{"formula": "thermal ALD of Ir on Ir(211) from Ir(EtCp)(cod), then NH3", "case": "doses: 10 Pa for 2 s then 100 Pa for 10 s, with 5 s purges, cod: 1,5-cyclooctadiene", "xc": "a mean-field microkinetic model on RPBE//rev-vdW-DF2 (worse than guessing on published processes)", "remark": "this model missed its lab check; every site acts as a step edge in the model; the precursor already loosens a ligand as it lands; the model has no sink for the precursor's carbon, so any that stays limits growth; no growth of Ir, with solid C favoured; that may be false, as this functional puts deposition too far uphill; not yet steady", "net Ir growth per cycle at 200 °C [atoms/nm²]": 0.00}